Simulation summary

1. TaFeB (tantalum iron boride) (P31m): GGA-PBEsol N(E) within ~0.4 eV of E_F 0.603 states/eV per atom, spin polarization ratio near the Fermi energy 1.31 %, largest local spin magnetic moment μ_spin 0.062 Bohr magnetons
2. TaAlB (tantalum aluminum boride) (Cmcm), (100) face, slab thickness = 8.2 Å: HSE N(E) within ~0.2 eV of E_F 0.534 states/eV per atom
3. LiGaPb2O6 (lithium gallium lead oxide) (P-31m), (10-10) face, slab thickness = 9.3 Å: MACE-MPA-0 (machine-learned potential) specific surface energy 0.91 J m-2
4. ScAlTiO5 (scandium aluminum titanium oxide) (Cmc2_1), point defect S_O (site 4 of 5), 1 in every 30 substituted: GGA-PBEsol substitution energy 3.79 eV
5. ordered InSe0.875S0.125 (P3m1), point defect F_i (q = 0), 48-atom host supercell, chemical potentials taken from the elemental phases: LDA (remark: doubtful: it includes the strain energy of another functional's geometry) formation energy E_f -2.64 eV
6. intermetallic MgSn2 (R32), point defect V_Sn (q = 0) (next to 4 Mg and 8 Sn), 24-atom simulation cell, Sn-rich chemical potentials: PET-OMat-S (machine-learned potential) formation energy E_f 0.49 eV
7. Sr2NiSi3 (strontium nickel silicide) (Pmm2), point defect V_Si (q = 0) (next to 2 Ni and 1 Si), supercell of 24 atoms: GGA-PBEsol N(E) within ~0.4 eV of E_F 0.435 states/eV per atom
8. NbRhAu (I4mm): r²SCAN N(E) within ~0.4 eV of E_F 0.563 states/eV per atom
9. intermetallic Mo5Ag (C2/m), point defect Ag_Mo (q = 0) (site 3 of 3), supercell of 36 atoms: GGA-PBEsol N(E) within ~0.4 eV of E_F 0.683 states/eV per atom
10. intermetallic NiAuAgIn2 (P3m1), (11-20) face, slab thickness = 4.4 Å: GGA-PBEsol specific surface energy 0.96 J m-2
11. intermetallic NiCu3 (I4/mmm), point defect V_Ni (q = 0), 32-atom simulation cell, Cu-rich chemical potentials: GGA-PBEsol formation energy E_f 1.16 eV
12. V2Ta2CN3 (P3m1), point defect C_i (q = 0), supercell of 32 atoms: r²SCAN largest atomic shift in the host crystal 1.439 angstrom
13. BaAl4Se7 (barium aluminum selenide) (Pc), point defect Se_i (q = 0), 24-atom host supercell, chemical potentials taken from the elemental phases: vdW-DF-C09 (remark: doubtful: it includes the strain energy of another functional's geometry) formation energy E_f 1.29 eV
14. Cs2MnSnTe4 (cesium manganese tin telluride) (P-1), point defect Bi_Mn, 1 in every 4 substituted: GGA-PBEsol (remark: doubtful: the moment doesn't fit the electron count, so bands are partly filled on this k-mesh) total magnetic moment per cell 14.5 Bohr magnetons, largest local spin magnetic moment μ_spin 4.255 Bohr magnetons
15. ZrNiSi (Pnma), neutral P interstitial, 24-atom cell: LDA N(E) within ~0.4 eV of E_F 0.502 states/eV per atom
16. W2MoGe2Si4 (I4mm), (110) surface, 4.6 Å film: r2SCAN+SOC E_vac − E_F 4.48 eV
17. CaPb2O2Cl2, In substituting for Pb in a sheet, 1 in 10: LDA total magnetic moment per cell 1 Bohr magnetons, largest local spin magnetic moment μ_spin 0.674 Bohr magnetons
18. MnFeCo2Ni4 (P4/mmm), Ru substituting for Co (next to 4 Mn and 8 Ni), 1 in 8: MACE-MPA-0 (machine-learned potential) substitution energy 0.32 eV
19. InSb2O4Br (P4/mmm), neutral H interstitial, 32-atom cell, from the pure elements: LDA (remark: doubtful: it includes the strain energy of another functional's geometry) formation energy E_f 1.18 eV
20. intermetallic BaRh2In, (10-10) thin film, ≈12-Å-thick layer with the outermost Rh substituted by Co, indices in the ordered crystal's lattice basis: GGA-PBEsol N(E) within ~0.2 eV of E_F 1.149 states/eV per atom, spin polarization ratio near the Fermi energy -26.11 %, largest local spin magnetic moment μ_spin 1.340 Bohr magnetons
21. intermetallic IrCu2Al9 (P4/mmm), point defect V_Cu (q = 0), 48-atom host supercell, chemical potentials taken from the elemental phases: PET-MAD-S 1.6 (machine-learned potential) formation energy E_f 0.95 eV
22. intermetallic Mo4Co3 (P6/mmm): PET-OMat-S (machine-learned potential) elastic stiffness coefficient c44 99.25 GPa, ν_H 0.273, isotropic aggregate V_P 6.432 km s⁻¹, v_t (polycrystal) 3.596 km s⁻¹, θ_D^el 502.8 K
23. intermetallic Hf2ZrPd9 (P4/mmm), point defect Zr_Pd (q = 0) (site 3 of 4), supercell of 24 atoms: r²SCAN mean outward relaxation of the nearest neighbours around the defect 0.036 angstrom, largest atomic shift in the host crystal 0.072 angstrom
24. SrBi2O4 (C2/m), S substituting for O (site 2 of 4), 1 in 16: rVV10 calculated maximum bandgap in the neighbourhood of the Fermi energy 2.275 eV, calculated HOMO-LUMO gap 2.275 eV